First-principles data

[r²SCAN+U] orthorhombic Mn₂CuSrO₆ [Cmmm, #65]: calculated E_g^dir = 1.26 eV
[HSE06] orthorhombic Ge₂TeSe [Pmc2₁, #26]: calculated E_g^dir = 1.19 eV
[PBE] orthorhombic ZnSr₂P₂ [Cmc2₁, #36]: calculated E_g^dir = 0.81 eV
[HSE06] Rb2PbMgBr6 [C2/m]: calculated E_g^dir = 4.18 eV